formula & space group & system & theory & atomic volume [A^3/atom] \\
\hline
SnBiSe3 & R-3 & -1.6% (0001) biaxial strain & PET-OMat-S+D3(BJ) (machine-learned potential) & 28 \\